Computed values

We ran PBEsol on Fe substituting for Al (2-fold site) in BaNi2Al9 [P6/mmm] (1 in 18) and found that its D(E) averaged from about 0.4 eV below to about 0.4 eV above EF is 0.387 states/eV per atom, its spin polarisation in the vicinity of the Fermi level is -26.22 %, its total magnetic moment per cell is 2.286 Bohr magnetons and its largest local spin magnetic moment μ_spin is 2.158 Bohr magnetons.

We ran PBEsol on a Va_O^{0} center (next to 5 Mg and 1 V) in tetragonal magnesium vanadium zinc oxide Mg6VZnO8 [P4/mmm] (32-site supercell) and found that its D(E) averaged from about 0.4 eV below to about 0.4 eV above EF is 0.062 states/eV per atom, its spin polarisation in the vicinity of the Fermi level is 86.29 %, its total magnetic moment per cell is 5.998 Bohr magnetons and its largest local spin magnetic moment μ_spin is 2.274 Bohr magnetons.

When a Ba_Sr center in tetragonal Ni2SrSi2N [I4/mmm] (substituted fraction x = 1/5) is calculated with SOGGA11, the D(E) averaged from about 0.4 eV below to about 0.4 eV above EF is 0.378 states/eV per atom.

We ran PBEsol on the (110) surface of Mg2La3Ag [P4/mmm] (11.0 Å film) and found that its specific surface energy is 0.90 J/m².

When a Ni_Mg center in tetragonal magnesium orthogermanate (Mg2GeO4) [I41/amd] (substituted fraction x = 1/8) is calculated with DD-RSH-CAM, the calculated largest Eg near the Fermi energy is 6.716 eV, the calculated energy gap between occupied and unoccupied states is 6.716 eV, the total magnetic moment per cell is 2 Bohr magnetons and the largest local spin magnetic moment μ_spin is 1.822 Bohr magnetons. Measurements on Mg2GeO4 (spinel, Fd-3m) find an optical gap of 5.1 eV (film, spectroscopic ellipsometry).

We ran rMS-RPBEl on a Bi_Ti^{0} center in tetragonal intermetallic CuTi2Bi3 [P-4m2] (pure-element reservoirs, 24-atom supercell) (remark: doubtful: it includes the strain energy of another functional's geometry) and found that its defect formation energy is 1.40 eV.

When a (110)-oriented surface of orthorhombic intermetallic Sr2MgBi2 [Cmc21] (4.7 Å thick film) is calculated with optPBE-vdW, the E_vac − E_CBM is 3.07 eV.

When a v_Mg^{0} center (site 1 of 3) in trigonal ordered Mg0.5Cd0.5S [P3m1] (48-site supercell) is calculated with BEEF-vdW, the total magnetic moment per cell is 1.983 Bohr magnetons and the largest local spin magnetic moment μ_spin is 0.360 Bohr magnetons.

When tetragonal copper hafnium phosphide CuHfP2 [P4/nmm] is calculated with HSE06, the calculated VBM–CBM gap is 0.00 eV.

We ran HSE06 on a (110)-oriented surface of monoclinic lanthanum copper oxide La3CuO6 [P2/m] (12.6 Å thick film) and found that its E_vac − E_CBM is 3.86 eV.

When a (101)-oriented surface of tetragonal intermetallic Ti3Co5Al2 [P4/mmm] (11.4 Å thick film) is calculated with SevenNet-0 (machine-learned potential), the specific surface energy is 2.12 J/m².

We ran WC on a (11-20)-oriented surface of trigonal Pb2MgS2Se [P3m1] (4.1 Å thick film) (remark: doubtful: it includes the strain energy of another functional's geometry) and found that its specific surface energy is 0.36 J/m².

We ran PBEsol on a (101)-oriented surface of tetragonal manganese aluminum (MnAl) [P4/mmm] (10.7 Å thick film) and found that its specific surface energy is 2.01 J/m².

When a v_Au^{0} center in cubic hafnium gold nitride Hf3AuN [Pm-3m] (40-site supercell) is calculated with LDA, the D(E) averaged from about 0.4 eV below to about 0.4 eV above EF is 0.597 states/eV per atom.

We ran r2SCAN on a (100)-oriented surface of orthorhombic scandium titanium nitride ScTi2N2 [Immm] (9.3 Å thick film) and found that its WF is 3.14 eV.

When a v_Se^{0} center (site 3 of 4) in monoclinic In8TeS3Se4 [Pm] (32-site supercell) is calculated with r2SCAN+D3(BJ), the mean radial displacement of the defect's first coordination shell (positive outward) is -0.122 Å and the maximum displacement of a host atom from its unrelaxed position is 0.557 Å.

We ran Hartree-Fock on Rb2OsF2Br4 [C2/m] and found that its largest local spin magnetic moment μ_spin is 1.391 Bohr magnetons.

When cubic sodium calcium phosphide NaCaP [F-43m] is calculated with PBEsol (remark: doubtful), the hole effective mass (harmonic mean over directions) is 3.344 m_0.

We ran r2SCAN+D3(BJ) on HgS [C2] and found that its bulk modulus is 23 GPa. As measured, HgS (phase not stated) has a bulk modulus of 68.6 GPa.

We ran PBEsol on trigonal KRb2At3 [P-3m1] and found that its average volume per atom is 50.1 A^3/atom.

When Rb2CuF5 [P4/mmm] is calculated with PBEsol, the largest local spin magnetic moment μ_spin is 0.929 Bohr magnetons.

When a (10-10)-oriented surface of trigonal intermetallic Fe5Sn [P-3m1] (7.1 Å thick film) is calculated with PBEsol, the WF is 4.24 eV.

We ran rSCAN on KRbSnI6 [Pc] and found that its calculated VBM–CBM gap is 1.05 eV.

We ran r2SCAN on tetragonal intermetallic PdPtSn4 [P4/mmm] and found that its bulk modulus is 98 GPa.